Q: What does DFT (PBEsol) give for In<sub>2</sub>CuCa in Cmcm?
A: The mass per unit volume is 6.43 g/cm³, the energy above the convex hull of competing phases is 17 meV per atom and the total DOS at the Fermi energy is 0.31 per eV per atom.

Q: What does r2SCAN meta-GGA give for Ba6La2Ga4O15 in Cc?
A: The mass per unit volume is 6.23 g/cm³, the energy above the convex hull of competing phases is -1 meV per atom and the energy of cohesion is 5.57 eV per atom.

Q: What does r²SCAN+rVV10 give for PbLiRbF<sub>6</sub> in P-31c?
A: The mass per unit volume is 4.45 g/cm³, the energy above the convex hull of competing phases is 44 meV per atom and the energy of cohesion is 3.84 eV per atom.

Q: What does r2SCAN meta-GGA give for NiSc<sub>3</sub>Ge<sub>2</sub> in Pnma?
A: The mass per unit volume is 5.05 g/cm³, the energy above the convex hull of competing phases is 18 meV per atom, the energy of cohesion is 4.93 eV per atom and the total DOS at the Fermi energy is 0.51 per eV per atom.